DFT results

alpha-Al₂O₃, oxygen self-interstitial neighboring a hydrogen interstitial defect (Oᵢ–Hᵢ), charge state -1 | r2SCAN meta-GGA (remark: such values missed their lab check, which had only other elements) | Al 2p initial-state CLS (binding-energy scale, perfect-crystal reference) of one atom at a distance of 1.4 Å from the defect centre: -0.07 eV | Al 2p initial-state CLS (binding-energy scale, perfect-crystal reference) of one atom at a distance of 1.7 Å from the defect centre: -0.06 eV | Al 2p initial-state CLS (binding-energy scale, perfect-crystal reference) of one atom at a distance of 2.4 Å from the defect centre: -0.25 eV | Al 2p initial-state CLS (binding-energy scale, perfect-crystal reference) of one atom at a distance of 2.6 Å from the defect centre: -0.34 eV | Al 2p initial-state CLS (binding-energy scale, perfect-crystal reference) of one atom at a distance of 2.9 Å from the defect centre: -0.27 eV | Al 2p initial-state CLS (binding-energy scale, perfect-crystal reference) of one atom at a distance of 3.2 Å from the defect centre: -0.26 eV